Calculations on the reaction O-Ti(NMe2)3* + H2O → O-Ti(NMe2)2(OH)* + HNMe2 (co-reactant's ligand exchange; following O-H* + Ti(NMe2)4 → O-Ti(NMe2)3* + HNMe2; the grafted Ti is bonded to two O of the surface) on hydroxylated monoclinic ZrO2(-111), with 4.5 bridging OH per nm² (1.33 nm² cell) with r2SCAN+rVV10 yield a newly formed Ti–O bond distance in the final state of 1.86 Å.

Calculations on a Cl atom (bonded to Si of the surface) of reacted ClF3 (split into Cl (on Si) and 3 × F (on Si)) on (2×1)-reconstructed Si(100) surface with each dimer atom capped by one F (θ = 0.85 nm⁻²) with r2SCAN+rVV10 (remark: other products may be lower) yield an adsorbate–substrate bond distance d(Cl–Si) of 2.01 Å and a height above the topmost non-hydrogen atom of the adsorbate-free surface of 0.9 Å.